According to r2SCAN+U, KCo3Fe(PO4)3 (Pnnm) has an E_form of -2.1 eV per atom.
According to r2SCAN, NiRu4Al5 (P4/mmm) has an E_form of -0.7 eV per atom.
At the r2SCAN level, RhSe2 (Pnnm) shows an E_form of -0.5 eV per atom.
At the r2SCAN+U level, PbMgCoF6 (P-31c) shows an E_form of -2.9 eV per atom.
According to r2SCAN, PbErCuS3 (Cmcm) has an E_form of -1.3 eV per atom.
According to r2SCAN, Mg6Rh5Ag (Cmmm) has an E_form of -0.5 eV per atom.
At the r2SCAN+rVV10 level, Tl3HoI6 (C2) shows an E_form of -1.0 eV per atom.
At the r2SCAN level, Lu4B3C4 (P-1) shows an E_form of -0.6 eV per atom.
According to r2SCAN+rVV10, Au3Sn2Bi2 (C2/m) has an E_form of -0.1 eV per atom.
According to r2SCAN+rVV10, Rb2CuInCl6 (Fm-3m) has an E_form of -1.7 eV per atom.
According to r2SCAN, Ta6MnFe5 (Immm) has an E_form of -0.1 eV per atom.
At the r2SCAN level, Cd4Be3Si3O12Se (P-43n) shows an E_form of -2.4 eV per atom.